single Cu adatom on N-covered Ru(0001) (θ_N = 0.25 ML)
functional: DFT-PBEsol
remark: the added element's arrangement is assumed
distance to the nearest Ru atom (at its lowest site): 2.51 Å
height above the clean surface's outermost atom (at its lowest site): 0.98 Å
Bader charge (at its lowest site): 0.18 e
magnitude of its Hirshfeld spin moment (at its lowest site): 0.00 μB